Calculated properties

compound & space group & functional & result \\
\hline
Cs$_{2}$(N$_{3}$)Cl & I4/mmm & DFT (r2SCAN) & highest Γ-point phonon frequency without LO–TO splitting 2111 cm-1; Raman shift of the strongest line from 120 to 400 cm⁻¹ 153 cm-1; absolute Raman efficiency of the dominant line in the 120–400 cm⁻¹ window 557.4 10⁻⁹ per cm and steradian; differential Raman cross-section per unit volume summed over all non-LO lines between 120 and 400 cm⁻¹ 557.4 10⁻⁹ per cm and steradian; area of the most intense Raman band in the 120–400 cm⁻¹ range as a percentage of the full-spectrum area 68 % \\
NbOCl$_{3}$·H$_{2}$O & P2$_{1}$/m & DFT (r2SCAN) & highest Γ-point phonon frequency without LO–TO splitting 3634 cm-1; absolute Raman efficiency of the dominant line in the 700–1400 cm⁻¹ window 0.0 10⁻⁹ per cm and steradian; differential Raman cross-section per unit volume summed over all non-LO lines between 700 and 1400 cm⁻¹ 0.0 10⁻⁹ per cm and steradian \\
Na3OI & Pm-3m & r²SCAN+rVV10 & highest Γ-point phonon frequency without LO–TO splitting 331 cm-1; ν (strongest IR line) 331 cm-1; fraction of the total IR intensity in the strongest line 66 %; integrated molar absorption coefficient of the strongest IR line 820 km/mol per formula unit; summed intensity of all IR-active modes per unit volume 12.35 km/mol per Å³ \\
CsCaAs (cesium calcium arsenide) & P4/nmm & r²SCAN+rVV10 & highest Γ-point phonon frequency without LO–TO splitting 224 cm-1 \\
RbK(IO3)2 & No. 146 & DFT (r2SCAN) & highest Γ-point phonon frequency without LO–TO splitting 795 cm-1; absolute Raman efficiency of the dominant line in the 700–1400 cm⁻¹ window 1065.6 10⁻⁹ per cm and steradian; differential Raman cross-section per unit volume summed over all non-LO lines between 700 and 1400 cm⁻¹ 2212.2 10⁻⁹ per cm and steradian; area of the most intense Raman band in the 700–1400 cm⁻¹ range as a percentage of the full-spectrum area 38 % \\
Tl2HfCl6 & R-3 & r²SCAN+rVV10 & highest Γ-point phonon frequency without LO–TO splitting 343 cm-1; Raman shift of the strongest line from 120 to 400 cm⁻¹ 164 cm-1; absolute Raman efficiency of the dominant line in the 120–400 cm⁻¹ window 300.9 10⁻⁹ per cm and steradian; differential Raman cross-section per unit volume summed over all non-LO lines between 120 and 400 cm⁻¹ 625.5 10⁻⁹ per cm and steradian; area of the most intense Raman band in the 120–400 cm⁻¹ range as a percentage of the full-spectrum area 48 % \\
CaCd$_{2}$Br$_{6}$ (calcium cadmium bromide) & P-31m & r²SCAN+rVV10 & highest Γ-point phonon frequency without LO–TO splitting 208 cm-1; Raman shift of the strongest line from 120 to 400 cm⁻¹ 143 cm-1; absolute Raman efficiency of the dominant line in the 120–400 cm⁻¹ window 431.5 10⁻⁹ per cm and steradian; differential Raman cross-section per unit volume summed over all non-LO lines between 120 and 400 cm⁻¹ 460.1 10⁻⁹ per cm and steradian; area of the strongest Raman peak at 120–400 cm⁻¹ normalized to the total area above 50 cm⁻¹ (LO phonons omitted) 84 % \\
YCu$_{2}$Ag$_{3}$ intermetallic & P6/mmm & DFT (r2SCAN) & highest Γ-point phonon frequency without LO–TO splitting 249 cm-1; wavenumber of the softest optical phonon 17 cm-1; in-phase vibration frequency of Y and its periodic replicas 77 cm-1 \\
ScRh$_{4}$Ge$_{2}$ (scandium rhodium germanide) & P4$_{2}$/mnm & DFT (r2SCAN) & highest Γ-point phonon frequency without LO–TO splitting 298 cm-1; wavenumber of the softest optical phonon 62 cm-1; in-phase vibration frequency of Sc and its periodic replicas 124 cm-1 \\
Hf$_{2}$NiH$_{2}$ (hafnium nickel hydride) & I4/mmm & DFT (r2SCAN) & highest Γ-point phonon frequency without LO–TO splitting 1233 cm-1; wavenumber of the softest optical phonon 96 cm-1; in-phase vibration frequency of H and its periodic replicas 1180 cm-1 \\
LaRh$_{3}$Si$_{2}$ (lanthanum rhodium silicide) & P6/mmm & DFT (r2SCAN) & highest Γ-point phonon frequency without LO–TO splitting 394 cm-1; wavenumber of the softest optical phonon 62 cm-1; in-phase vibration frequency of La and its periodic replicas 96 cm-1 \\
MgTiB$_{4}$ (magnesium titanium boride) & Immm & DFT (r2SCAN) & highest Γ-point phonon frequency without LO–TO splitting 840 cm-1; wavenumber of the softest optical phonon 260 cm-1; root-mean-square vibrational frequency 539 cm-1 \\